the reaction IrO(EtCp)* → IrO* + (EtCp)* on Ir(111) was studied in harmonic transition-state theory on RPBE//rev-vdW-DF2 (remark: an adsorbate's ring lies on the surface, and has nearly left its metal; a much lower path may exist; DFT didn't follow the whole path), where its log₁₀ of the forward rate constant k<sub>f</sub> (s⁻¹) at 200 °C equals -2.6, its log₁₀ of the forward rate constant k<sub>f</sub> (s⁻¹) at 300 °C equals 0.0 and its log₁₀ of the forward rate constant k<sub>f</sub> (s⁻¹) at 400 °C equals 1.9.

Within harmonic transition-state theory on optB88-vdW//rev-vdW-DF2, the reaction CH3NC(CH2)NCH2* → CH3NC(CH2)N* + CH2* on Al/Cu-terminated η2-CuAl(001) (axes b < c < a) (remark: the same calculation in rev-vdW-DF2 missed its lab check on barriers) is found to have a log₁₀ of the forward rate constant k<sub>f</sub> (s⁻¹) at 200 °C of -1.4, a log₁₀ of the forward rate constant k<sub>f</sub> (s⁻¹) at 300 °C of 1.2, a log₁₀ of the forward rate constant k<sub>f</sub> (s⁻¹) at 400 °C of 3.0 and a log₁₀(k_−1/s⁻¹), reverse step, per site with θ = 1 for each reacting adsorbate, T = 300 °C of -7.4.